Computed values

Ag6CdF12 in R-3 was studied in r2SCAN, where its magnetisation equals 0.17 T and its spin polarisation at Fermi level equals -100 %.
Within r²SCAN+U, CaY2MoO6 in P1 is found to have a largest spin moment within a sphere of 1.11 μB.
Y3Pt4Al4 in Immm was studied in r2SCAN, where its elastic constant (C11) equals 198 GPa, its elastic constant (C12) equals 111 GPa, its elastic constant (C13) equals 100 GPa, its elastic constant (C22) equals 164 GPa, its elastic constant (C23) equals 87.4 GPa and its elastic constant (C33) equals 187 GPa.
orthorhombic NbNiPd6 in Fmmm was studied in r2SCAN (remark: metallic, and in good metals electrons carry most of the heat), where its bulk over shear modulus equals 2.76, its longitudinal sound speed equals 5.10 km/s, its transverse sound speed equals 2.52 km/s, its mean sound speed equals 2.83 km/s, its Debye temperature equals 345 K and its minimum lattice thermal conductivity equals 0.94 W/(m K).